Simulation summary

Crystal  Case  Theory  Remark  ¹⁷O quadrupolar coupling constant C_Q [MHz]
amorphous Ga-Zn-O with Ga:Zn = 5:1  O atom (bonded to 3 Ga at 1.83 to 1.90 Å), defect-free, quenched sample 8  r²SCAN with semicore states  such values missed their lab check; a learned potential made the glass  4.36
amorphous Ga-Zn-O with Ga:Zn = 1:5  O atom (bonded to 4 Zn; 3.49 Å from the defect) at an O vacancy (charge +2; the missing O was bonded to 4 Zn; nearest metals Zn at 2.1 Å, Zn at 2.6 Å, Zn at 2.7 Å, Zn at 2.8 Å and Zn at 3.4 Å)  HSE06 on r²SCAN geometries  such values missed their lab check; a learned potential made the glass; the sign means little, as η is near 1  1.28